Calculated properties

At the RPBE level, a two-dimensional (2D) nanosheet of WHfS2Se2 (in the HfZrS2Se2 lattice) shows a density of states within about 0.2 eV of the Fermi level of 0.761 states/eV per atom.